Calculated properties

compound	case	method	remark	adsorption energy ΔE_ads of the unreacted species (more negative = more strongly bound) [eV]	reaction energy from separated reactants to separated products [eV]	reaction energy ΔE at the most favourable site found (isolated reactants to isolated products) [eV]	energy of the adsorbed products relative to the separated reactants [eV]	E_des of the gaseous product [eV]
α-cristobalite SiO2(101) with 4.9 single silanols per nm²	etch step (*O)TiF3 + H2O(g) → *OH + TiF3(OH)(g) (H2O breaking the last Ti-O back bond; once the site has reacted with 2 HF; Ti in place of the reacting Si atom; the site also has a dative bond to *OH), 1.63 nm² cell	HSE06-D3(BJ)//r²SCAN+rVV10	not checked against measurements	-0.57	0.77	0.73	-0.35	1.12